Calculated properties

Q: What does r²SCAN+rVV10 give for a 3-atom Mg cluster adsorbed on H-passivated Si(100)-2×1, one H bonded to every dimer atom (lowest total energy among the structures sampled, no cluster-surface reaction) (remark: this method missed its lab check)?
A: The E_form per atom (vs. bulk metal) is 1.28 eV and the mean adsorption energy per atom relative to free atoms (positive = exothermic) is 0.53 eV.

Q: What does RPBE give for a 3-atom Pd cluster on bare NiAl(110) (lowest form found, unreacted with the surface) (remark: the same calculation in r2SCAN+rVV10 missed its lab check; this method wrongly makes the bulk metal magnetic)?
A: The E_form per atom (vs. bulk metal) is -0.15 eV.